Computed values

With r²SCAN, we obtain for the (010) surface of TiSi in #65 (6.2 Å thin film) an electron work function of 3.5 eV.
Calculations on the (010) surface of Nb2Zr in #69 (14.8 Å thin film) with PW91 yield a DOS at the Fermi level of 1.601 states/eV per atom.
Calculations on the (001) surface of γ-CuTi-type AgZr (19.6 Å thin film) with GGA-PBEsol yield a N(E) within ~0.2 eV of EF of 0.891 states/eV per atom.
With GGA-PBE, we obtain for the (001) surface of Mg6SiGe2 in #71 (20.2 Å thin film) (remark: doubtful: it includes the strain energy of another functional's geometry) an E_surf of 0.9 J m⁻².
With PBE+D3(BJ), we obtain for a free-standing 2D crystal of SnZr2HfS8 in #8 (thickness 1 layer) an electron effective mass of 0.36 mₑ.
Calculations on a neutral Ti vacancy in ZrTiN in Pmn21 (24-atom cell) with LDA yield a N(E) within ~0.4 eV of EF of 0.645 states/eV per atom.
Calculations on an antimony substitutional (Sb(Bi)) in Bi-I (x_Sb = 3.12%) with GGA-PBEsol yield a N(E) within ~0.4 eV of EF of 0.287 states/eV per atom.
With PBEsol+D3(BJ), we obtain for ordered Ba0.5Ca0.5H2GeO4 in #82 (remark: doubtful: it includes the strain energy of another functional's geometry) an E_form of -1.9 eV atom⁻¹.
With GGA-PBE, we obtain for PbGeSi6C6Sn2 in #6 a N(E) within ~0.4 eV of EF of 0.161 states/eV per atom.
Calculations on a neutral silicon-site vacancy (V(Si)) in Ge2SiN4 in #9 (28-atom supercell, referenced to the pure elements) with GGA-PBE (remark: doubtful: it includes the strain energy of another functional's geometry) yield a formation enthalpy of 9.7 eV.
Calculations on ordered Ni6Al0.5Ga0.5Si in #139 with revTPSS yield a calculated energy gap of 0.0 eV.
Calculations on InGa3Te2S2 in P3m1 with revPBE+D3(BJ) yield a calculated electronic gap between occupied and empty levels of 0.144 eV.
Calculations on the (010) surface of monoclinic HfO2 in P21/c (7.7 Å film) with LDA yield an avg. NN distance rNN of 1.995 angstrom, a film thickness measured between the outermost atomic centers of 6.716 angstrom and a minimum interatomic distance of 1.902 angstrom.
Calculations on HfTa2WO8 in P-1 with LAK (remark: doubtful: it includes the strain energy of another functional's geometry) yield an E_form of -2.8 eV atom⁻¹.
Calculations on NiCaH3 in #166 with revTPSS yield a N(E) within ~0.4 eV of EF of 0.173 states/eV per atom.
Calculations on a neutral aluminum-site vacancy (V(Al)) in Al2Ga3InP6 in #115 (24-atom supercell, referenced to the pure elements) with r²SCAN (remark: doubtful: it includes the strain energy of another functional's geometry) yield a formation enthalpy of 5.4 eV.